Computed values

Crystal & Space group & Functional & Remark & Formation energy [eV/atom] \\
\hline
In$_6$GaP$_3$Sb$_4$ & Cm & BEEF-vdW & doubtful: it includes the strain energy of another functional's geometry & -0.1 \\
Cu2SnBr6 & R-3 & r2SCAN+D3(BJ) & - & -0.7 \\
CsKMgSnS4 & I222 & DFT-PBEsol & - & -1.0 \\
Ag$_3$InGa$_3$ & P6$_3$/mmc & PET-OMat-S (machine-learned potential) & - & 0.0 \\
AuCuSi & F$\bar{4}$3m & DFT-PBEsol & - & 0.0 \\
Pb$_4$S$_2$SeTe & C2/m & DFT (r2SCAN) & - & -0.6 \\
LaRu$_2$GeN & Cmcm & hybrid DFT (HSE06) & doubtful: it includes the strain energy of another functional's geometry & -0.7 \\
MgAgInSe$_3$ & Cm & DFT (r2SCAN) & - & -0.8 \\